Calculated properties

- rhombohedral AlBN$_2$ (No. 160), +1.6% uniaxial strain along [0001], other dimensions held: DFT-PBEsol calculated min. direct gap 3.763 eV
- tetragonal K$_2$NaSbO$_4$ (No. 82): RS-DDH calculated E$_g$ 6.04 eV
- triclinic NaLi$_3$Zn$_2$Ge$_2$Se$_8$ (No. 1): DFT (r2SCAN) mean atomic volume 24.4 Å³ per atom
- ZnGePAs (R3m): HISS min. optical phonon freq. at Γ (imag. as negative) 74.75 cm⁻¹
- cubic magnesium silicide (No. 225), +1.5% shear strain between [001] and [110]: HSE12 calculated E$_g$ 0.66 eV [expt.: unstrained Mg2Si (antifluorite, Fm-3m): band gap 0.77 eV (0 K)]
- rhombohedral MgCd$_3$S$_2$Se$_2$ (No. 166): BEEF-vdW (remark: doubtful: the gap is so narrow that the bands may be crossed or inverted) calculated min. direct gap 0.417 eV
- AgCu2Al (I4/mmm): MACE-MPA-0 (machine-learned potential) polycrystalline shear modulus in the Voigt-Reuss-Hill approximation 36.86 GPa, VRH Young's modulus 99.88 GPa, stiffness matrix element C11 136.3 GPa, stiffness matrix element C12 104.5 GPa, stiffness matrix element C13 103.2 GPa, stiffness matrix element C33 137.6 GPa
- trigonal RhIr$_2$ (No. 164): PET-OMat-S (machine-learned potential) formation energy per atom -0.02 eV per atom